Calculated properties

Task: estimate the HSE06 on r2SCAN+rVV10 geometries result for vacancy-compensated antipolar Pbca-ZrO2 (3.12 cation% Al, 3.12 cation% Sc, 1.56% of O sites vacant) (zero external stress, random alloy modelled by one Zr30AlScO63 SQS) (remark: not checked against measurements).
Answer: calculated VBM–CBM gap (counting any defect levels) 5.30 eV

Q: What does optB86b-vdW give for a 3-layer stack of InSe in AbbA BccB CaaC stacking (sites lettered from the bottom, anions in capitals) (remark: not checked against measurements)?
A: The calculated VBM–CBM gap is 0.80 eV.

Q: What does HSE06 on r2SCAN+rVV10 geometries give for α-PbO2-type TiO2 with 1 V for Ti and 1 N for O in 8 formula units (lowest arrangement found, stress-free, space group P1) (remark: not checked against measurements; the α-PbO2-type cell's phonons weren't tested)?
A: The calculated VBM–CBM gap is 3.55 eV.

Task: estimate the HSE06 on r2SCAN+rVV10 geometries result for polar Pca2₁ ZrO2 containing Mg on 3.12% of cation sites together with compensating O-site vacancies on 1.56% of O sites ((001)-oriented film at -1% biaxial strain, single Zr31MgO63 special quasirandom structure, lowest unconstrained polarization-switching path found for 32 formula units).
Answer: calculated VBM–CBM gap (at the transition state) 5.18 eV

Task: estimate the DD-PBE0 on r2SCAN+rVV10 geometries result for perovskite SrTiO3 with 2 Gd for Sr and 1 Sr vacancy in 4 formula units (lowest arrangement found, stress-free, space group Pm) (remark: not checked against measurements; 4f levels left out).
Answer: calculated VBM–CBM gap 4.11 eV

Task: estimate the HSE06 on r2SCAN+rVV10 geometries result for wurtzite GaN alloyed with Mg and Zr at 16.7% and 16.7% of the cation sites, respectively ((0001) film, εxx = εyy = +2%, single SQS cell (Ga32Mg8Zr8N48)) (remark: this method missed its lab check).
Answer: calculated VBM–CBM gap (counting any defect levels) 2.80 eV

Q: What does DD-PBE0 on r2SCAN+rVV10 geometries give for Ruddlesden-Popper Sr3Ti2O7 with 4 Sr replaced by Ba per 2 formula units (lowest arrangement found, stress-free, space group Fmm2) (remark: not checked against measurements)?
A: The calculated VBM–CBM gap is 3.74 eV.

Q: What does DFT-LDA give for HfO2:(Sc,W) in the polar Pca2₁ phase, on 6.25% and 3.12% of cation sites respectively (zero external stress, random alloy modelled by one Hf29Sc2WO64 SQS) (remark: not checked against measurements)?
A: The calculated VBM–CBM gap (counting any defect levels) is 2.50 eV.